Computed values

PET-OMat-S (machine-learned potential) predicts that monoclinic palladium cobalt silicide PdCoSi2 in #11 (remark: without LO-TO splitting) has an ω_max(Γ) of 399 cm⁻¹.

SevenNet-0 (machine-learned potential) gives monoclinic Pt3NiGe2Si2 in #6 (remark: without LO-TO splitting) an ω_max(Γ) of 361 cm⁻¹.

DFT (PBE) predicts that tetragonal In2PSb in #115 (remark: without LO-TO splitting) has an ω_max(Γ) of 264 cm⁻¹.

PBEsol+D3(BJ) predicts that tetragonal Cd2TeSe in #115 (-4.5% biaxial strain in the (001) plane, other dimensions held) (remark: without LO-TO splitting) has an ω_max(Γ) of 223 cm⁻¹.